Simulation summary

1. BaPt4In (F-43m, #216): DFT (PBEsol) (remark: doubtful) electronic DOS in a window of about ±0.4 eV centered on the Fermi energy 0.364 states/eV per atom
2. YSiO (R-3m), neutral Si vacancy, 24-atom cell: DFT (r2SCAN) (remark: doubtful) net magnetic moment of the simulation cell (spin only) 0.222 Bohr magnetons, maximum site-projected spin moment 0.015 Bohr magnetons
3. HfFe5 (F-43m), neutral Hf vacancy, 24-atom cell: DFT (PBEsol) electronic DOS in a window of about ±0.4 eV centered on the Fermi energy 0.928 states/eV per atom, near-E_F spin polarization -5.06 %, net magnetic moment of the simulation cell (spin only) 39.38 Bohr magnetons, maximum site-projected spin moment 2.840 Bohr magnetons
4. Cs2Rb2OAt2(100) surface (I4/mmm, #139), 11.3 Å thick film: DFT (LDA) (remark: doubtful: it includes the strain energy of another functional's geometry) E_surf 0.2 J/m2
5. TaWMo2(110) surface (P4/mmm, #123), 4.5 Å thick film: hybrid DFT (HSE06) calculated E_g 0.0 eV
6. Ca2Pt4GaSi3 (C222, #21): optPBE-vdW electronic DOS in a window of about ±0.4 eV centered on the Fermi energy 0.489 states/eV per atom
7. NaCl-type CdS, antimony-on-cadmium substitution, with 6.25% antimony: DFT (PBEsol) calculated electronic gap between occupied and empty levels 0.000 eV
8. Au2SnBi, (001)-oriented film, thickness ≈ 8 Å, indexed as {10-10} in the underlying hexagonal cell, Sb substituted for the outermost Bi: TASK electron work function 4.7 eV